First-principles data

When Ag substituting for Au in HfZr2PtAu2Al3 in Amm2 (12.5% Ag) is calculated with r2SCAN meta-GGA, the lattice constant a is 4.110 Å, the lattice constant b is 11.68 Å, the c-axis lattice parameter is 6.795 Å, the mean dopant-site bond length (CN = 9) is 2.811 Å and the change in cell volume per atom is 0.054 %. When SrRuGe3 in I4mm, tetragonal is calculated with HISS, the average DOS within approximately ±0.4 eV of the Fermi level is 0.438 states/eV per atom. We ran optPBE-vdW on the (11-20) surface of Co3PtPd in R3m (5.3 Å film) and found that its workfunction is 4.87 eV. We ran r²SCAN+rVV10 on the (010) surface of CuMnBiSe3 in P21/m (7.9 Å film) (remark: not the ground state; doubtful: it includes the strain energy of another functional's geometry) and found that its γ_surf is 0.38 J/m^2. When CdHgZn2Se4 in Pmm2, orthorhombic is calculated with HSE06 hybrid DFT, the calculated largest gap near EF is 1.313 eV and the calculated E_LUMO − E_HOMO is 1.313 eV. We ran r2SCAN meta-GGA on Ta substituting for Hf (site 1 of 3) in Hf5N4 in R-3m (1 in 20) and found that its ΔE_sub is 1.78 eV. We ran DFT (PBEsol) on Zn_W in WO3 in P-421m, tetragonal (site fraction 1/8) (remark: doubtful: the cell isn't fully relaxed) and found that its ΔE_sub is 10.89 eV. We ran TASK on Be_C in C in Fd-3m, cubic (site fraction 1/54) (remark: doubtful: the moment doesn't fit the electron count, so bands are partly filled on this k-mesh) and found that its optical reflectance for 589 nm light is 10.84 %, its 589 nm refractive index is 1.011, its extinction coefficient at 589 nm is 0.701, its 193 nm refractive index is 2.665 and its extinction coefficient at 193 nm is 0.137. We ran DFT (PBEsol) on the (001) facet of Ti5NbZn6 in Immm, orthorhombic (d_slab = 11.9 Å) and found that its magnetic moment per atom is 0.08 μB per atom. When Zr_Co in inverse Heusler Fe2CoGe (site fraction 1/8) is calculated with r2SCAN meta-GGA, the lattice constant a is 5.773 Å, the mean dopant-site bond length (CN = 8) is 2.646 Å and the change in cell volume per atom is 4.479 %. When the (100) facet of Nb6WPd in I4/mmm, tetragonal (d_slab = 9.2 Å) is calculated with DFT (PBEsol), the γ_surf is 2.48 J/m^2. We ran AM05 on P substituting for Ge in pyrite-type GeN2 in Pa-3 (1 in 8) and found that its calculated largest gap near EF is 1.274 eV and its calculated E_LUMO − E_HOMO is 0.000 eV.